Pt2As in I4/mmm; HSE06; DOS within ~0.2 eV of E_F: 0.264 states/eV per atom; mean magnitude of the group velocity on the Fermi surface: 10.09 10⁵ m/s
IrIn6 in P4/mmm, at 4 GPa; HISS (remark: doubtful); DOS within ~0.2 eV of E_F: 0.393 states/eV per atom
PbSi4C4Sn in P3m1, #156; optB88-vdW; DOS within ~0.2 eV of E_F: 0.160 states/eV per atom
MAX-phase GaMo2C; HSE03; DOS within ~0.2 eV of E_F: 0.480 states/eV per atom
IrRuTiMg in F-43m, #216, (111) biaxial strain, ε = +1%; OFR2; DOS within ~0.2 eV of E_F: 0.693 states/eV per atom; mean magnitude of the group velocity on the Fermi surface: 4.458 10⁵ m/s; strain energy E_s: 2.745 meV atom⁻¹; average in-plane normal stress (+ tensile, − compressive): 3.327 GPa
MoV in Cmmm, #65, with the lattice vectors of VAl; HSE06; DOS within ~0.2 eV of E_F: 0.707 states/eV per atom; mean magnitude of the group velocity on the Fermi surface: 6.414 10⁵ m/s
Hf2SiN in Immm, #71; HSE06; DOS within ~0.2 eV of E_F: 0.344 states/eV per atom; mean magnitude of the group velocity on the Fermi surface: 5.688 10⁵ m/s
Al4Ti in R-3m, #166; r2SCAN+SOC; DOS within ~0.2 eV of E_F: 0.494 states/eV per atom
Au2IrMg3 in P4/mmm, #123; PBEsol; DOS within ~0.2 eV of E_F: 0.299 states/eV per atom; Hill-averaged shear modulus G_H: 45.28 GPa; Hill Young's modulus E_H: 119.3 GPa; elastic stiffness c11: 159.5 GPa; elastic stiffness c12: 79.22 GPa; elastic stiffness c13: 96.17 GPa
Al2Hf3B4 in R32, #155, under uniaxial strain of +1.6% in the [1-100] direction; HSE06; DOS within ~0.2 eV of E_F: 0.111 states/eV per atom; strain energy E_s: 3.006 meV atom⁻¹; σ_uniaxial (tensile > 0): 4.898 GPa
LuSrSb in I4/mmm, #139; r2SCAN; DOS within ~0.2 eV of E_F: 0.977 states/eV per atom
Sn3Si7 in I-4m2, #119; AM05+SOC (remark: doubtful: the average over energy may be far from the value at the Fermi level itself, and can even change the other way); DOS within ~0.2 eV of E_F: 0.136 states/eV per atom
In2Al2PAs3 in C2/m, #12, (001) biaxial strain, ε = +2.4%; LDA; DOS within ~0.2 eV of E_F: 0.416 states/eV per atom
PtSrBaBr in P21/m, #11, with the lattice vectors of BaSrPtI; optB88-vdW; DOS within ~0.2 eV of E_F: 0.404 states/eV per atom
CuScMg2 in F-43m, #216; AM05+SOC; DOS within ~0.2 eV of E_F: 0.612 states/eV per atom; mean magnitude of the group velocity on the Fermi surface: 3.843 10⁵ m/s
MnS2 in R-3m, #166, (0001) biaxial strain, ε = +3.6%; LDA; DOS within ~0.2 eV of E_F: 0.346 states/eV per atom; mean magnitude of the group velocity on the Fermi surface: 2.782 10⁵ m/s; electron spin polarization in an energy window around E_F: -52.74 %; largest on-site spin moment: 3.061 μ_B; strain energy E_s: 8.720 meV atom⁻¹; average in-plane normal stress (+ tensile, − compressive): 2.519 GPa; vs experiment: unstrained MnS2 (pyrite, Pa-3): ordered moment = 5 μB (for Mn)
ZrTe2 in P63mc, #186, with the lattice vectors of TiTe2; rMS-RPBEl; DOS within ~0.2 eV of E_F: 0.371 states/eV per atom
AuTeH in P-1, #2; SCAN+rVV10; DOS within ~0.2 eV of E_F: 0.095 states/eV per atom
ZrVPb in I4/mmm, on the lattice of ZrVSb; HSE06; DOS within ~0.2 eV of E_F: 0.493 states/eV per atom
GaTi5 in Cmmm, #65, under uniaxial strain of +2% in the [001] direction; HSE06; DOS within ~0.2 eV of E_F: 0.905 states/eV per atom
HfScP2 in R-3m, #166; TM; DOS within ~0.2 eV of E_F: 0.341 states/eV per atom; mean magnitude of the group velocity on the Fermi surface: 7.019 10⁵ m/s
HfTi2Au in P4/mmm; WC+SOC; DOS within ~0.2 eV of E_F: 0.975 states/eV per atom; mean magnitude of the group velocity on the Fermi surface: 2.071 10⁵ m/s
Pt2PdFe in P4/mmm, #123, under uniaxial strain of -0.75% in the [110] direction; r2SCAN; DOS within ~0.2 eV of E_F: 0.650 states/eV per atom; largest on-site spin moment: 3.567 μ_B; strain energy E_s: 0.645 meV atom⁻¹; σ_uniaxial (tensile > 0): -1.909 GPa
Fe2SrBaC6 in Fm-3m, #225; r2SCAN; DOS within ~0.2 eV of E_F: 0.591 states/eV per atom; electron spin polarization in an energy window around E_F: 72.83 %; largest on-site spin moment: 1.720 μ_B
W3Si4 in I4/mmm, #139; optB88-vdW; DOS within ~0.2 eV of E_F: 0.180 states/eV per atom
Cr5W3 in P4/mmm, #123, with the lattice vectors of V3Cr5; mBEEF; DOS within ~0.2 eV of E_F: 0.526 states/eV per atom
CuGe2P3 in Imm2, #44; r2SCAN; DOS within ~0.2 eV of E_F: 0.045 states/eV per atom; Hill-averaged shear modulus G_H: 57.95 GPa; Hill Young's modulus E_H: 143.4 GPa; isotropic Poisson ratio (VRH): 0.237; aggregate compressional wave velocity V_P: 6.202 km/s; polycrystalline transverse sound velocity: 3.641 km/s
CoSi in Immm, #71; HISS; DOS within ~0.2 eV of E_F: 0.154 states/eV per atom; mean magnitude of the group velocity on the Fermi surface: 6.177 10⁵ m/s
SnTe3 in P4/mmm, #123; LDA (remark: doubtful); DOS within ~0.2 eV of E_F: 0.503 states/eV per atom; mean magnitude of the group velocity on the Fermi surface: 9.528 10⁵ m/s
Ga2FeSi in P63/mmc, #194, with the lattice vectors of FeAl2Si; PBEsol+SOC; DOS within ~0.2 eV of E_F: 0.385 states/eV per atom
In3PtLa in I4mm, #107, (001) biaxial strain, ε = +2%; r2SCAN+D3(BJ)-ATM+SOC; DOS within ~0.2 eV of E_F: 0.462 states/eV per atom; strain energy E_s: 0.931 meV atom⁻¹; average in-plane normal stress (+ tensile, − compressive): 0.450 GPa
TaC in P-62m, #189, with the lattice vectors of TaN; optB86b-vdW; DOS within ~0.2 eV of E_F: 0.668 states/eV per atom